Computed values

Crystal; System; Theory; Remark; Quadrupolar coupling C_Q(²H) [MHz]; Electric field gradient asymmetry parameter
glassy InGaZnO4; "H atom (of a hydroxyl; nearest O at 0.979 and 1.89 Å; its O has Zn at 2.02 Å (which has 5 O), Zn at 2.08 Å (4 O), In at 2.39 Å (6 O)) at interstitial H (charge +1; as a hydroxyl; nearest metals Zn at 2.4 Å, Zn at 2.5 Å, Zn at 2.5 Å, In at 2.7 Å and Ga at 2.9 Å)"; LAK on r2SCAN geometries; "such values missed their lab check, which had only other elements; a learned potential made the glass"; 0.250; 0.04